First-principles data

Crystal; Symmetry; Theory; Result; lab value
AsTeI; P2₁/m; r2SCAN+D4; "minimum splitting between the top two valence bands near the VBM 0.23 eV; lowest hole effective mass in any crystal direction 0.48 m₀; largest principal effective mass of holes 2.28 m₀; VB1–VB2 splitting at the VBM 0.58 eV; mean conduction-band effective mass parallel to the layers 0.26 m₀"; -
ordered In₀.₂₅Ga₀.₅Al₀.₂₅Sb; Pmn2₁; r2SCAN+rVV10; "minimum splitting between the top two valence bands near the VBM 0.07 eV; electron vs. hole anisotropy contrast 16.6"; -
NbS3-I; P-1; r2SCAN+D4; "minimum splitting between the top two valence bands near the VBM 0.04 eV; lowest hole effective mass in any crystal direction 1.52 m₀; largest principal effective mass of holes 10.96 m₀; VB1–VB2 splitting at the VBM 0.60 eV; in-plane electron mass anisotropy m*_max/m*_min 2.1; lightest in-plane electron effective mass 0.32 m₀"; -
HfSeS₂; P2₁/m; r2SCAN+D4; "minimum splitting between the top two valence bands near the VBM 0.13 eV; lowest hole effective mass in any crystal direction 0.27 m₀; largest principal effective mass of holes 2.93 m₀; VB1–VB2 splitting at the VBM 0.28 eV; mean conduction-band effective mass parallel to the layers 0.25 m₀"; -
CuSe₂Cl; P2₁/c; r2SCAN+D4; "minimum splitting between the top two valence bands near the VBM 0.00 eV; lowest hole effective mass in any crystal direction 1.00 m₀; largest principal effective mass of holes 16.66 m₀; VB1–VB2 splitting at the VBM 0.06 eV; hole mass anisotropy ratio m*_max/m*_min in the layer plane 1.3; minimum in-plane hole mass mh* 1.01 m₀"; -
rhombohedral La2NiMnO6; R-3; r2SCAN+U; "minimum splitting between the top two valence bands near the VBM 0.02 eV; lowest hole effective mass in any crystal direction 0.92 m₀; largest principal effective mass of holes 0.95 m₀; VB1–VB2 splitting at the VBM 0.09 eV"; -
GaCrO₃; R3c; r2SCAN+U; "minimum splitting between the top two valence bands near the VBM 0.05 eV; lowest hole effective mass in any crystal direction 1.73 m₀; largest principal effective mass of holes 4.81 m₀; VB1–VB2 splitting at the VBM 0.27 eV"; -
LuCuSeS; P21/m; r2SCAN+D4; "minimum splitting between the top two valence bands near the VBM 0.01 eV; lowest hole effective mass in any crystal direction 0.53 m₀; largest principal effective mass of holes 1.65 m₀; VB1–VB2 splitting at the VBM 0.06 eV; limited DOS effective mass of electrons 1.33 m₀"; -
BiI₂Br; C2/m; r2SCAN+D4; "minimum splitting between the top two valence bands near the VBM 0.02 eV; lowest hole effective mass in any crystal direction 0.86 m₀; largest principal effective mass of holes 3.74 m₀; VB1–VB2 splitting at the VBM 0.29 eV; mean conduction-band effective mass parallel to the layers 0.28 m₀"; -
Hg₂AsCl; P2/m; r2SCAN+D4; "minimum splitting between the top two valence bands near the VBM 0.37 eV; lowest hole effective mass in any crystal direction 0.12 m₀; largest principal effective mass of holes 4.69 m₀; VB1–VB2 splitting at the VBM 0.49 eV; heavier-carrier mean m* 0.32 m₀"; -
α-As₂Te₃; C2/m; r2SCAN+D4; "minimum splitting between the top two valence bands near the VBM 0.20 eV; lowest hole effective mass in any crystal direction 0.19 m₀; largest principal effective mass of holes 2.55 m₀; VB1–VB2 splitting at the VBM 0.55 eV; heavier-carrier mean m* 0.36 m₀"; hole mass 0.5 m_e
Ge₂TeI₂; P3̄m1; r2SCAN+D4; "minimum splitting between the top two valence bands near the VBM 1.01 eV; lowest hole effective mass in any crystal direction 0.33 m₀; largest principal effective mass of holes 1.10 m₀; VB1–VB2 splitting at the VBM 1.33 eV; average in-plane mh* 0.33 m₀; energy of the lowest opposite-spin conduction state above the conduction band minimum 0.00 eV"; -